DFT (r2SCAN) predicts that rhombohedral S3Ti2 (No. 148) has a formation energy from the elements of -1.62 eV atom⁻¹.
DFT (r2SCAN) gives cubic MgPtTiZn (No. 216) a formation energy from the elements of -0.63 eV atom⁻¹.
r2SCAN+rVV10 predicts that triclinic C12H13N3O3 (No. 2) has a formation energy from the elements of -0.26 eV atom⁻¹.
DFT (r2SCAN) gives tetragonal CoNdSb2 (No. 129) a formation energy from the elements of -0.69 eV atom⁻¹.
r2SCAN+rVV10 predicts that hexagonal SeSn (No. 194) has a formation energy from the elements of -0.36 eV atom⁻¹. Experimentally, SeSn (Pnma) has a formation enthalpy of -88.7 kJ/mol (298.15 K).
r2SCAN+U+rVV10 predicts that Rb3LiMn2Br8 (P-3m1) has a formation energy from the elements of -1.61 eV atom⁻¹.
DFT (r2SCAN) predicts that tetragonal Hf2NbSn (No. 123) has a formation energy from the elements of -0.28 eV atom⁻¹.
r2SCAN+rVV10 gives monoclinic C10H7ClN2 (No. 14) a formation energy from the elements of 0.01 eV atom⁻¹.
r2SCAN+rVV10 gives orthorhombic AgCl2Rb (No. 63) a formation energy from the elements of -1.46 eV atom⁻¹.
r2SCAN+rVV10 predicts that orthorhombic C6H8CdN10O2 (No. 43) has a formation energy from the elements of -0.16 eV atom⁻¹.
DFT (r2SCAN) gives Ag3Ga2Sn (Cmcm) a formation energy from the elements of 0.09 eV atom⁻¹.
DFT (r2SCAN) gives MnCo3 (Pmmn) a formation energy from the elements of 0.07 eV atom⁻¹.